First-principles data

crystal & symmetry & case & method & remark & ω$_{max}$(Γ) [cm^-1] \\
\hline
NiCuAl$_{2}$ & P4/mmm, #123 & -4.5% biaxial strain in the (110) plane, other dimensions held & GGA-PBE & without LO-TO splitting & 402 \\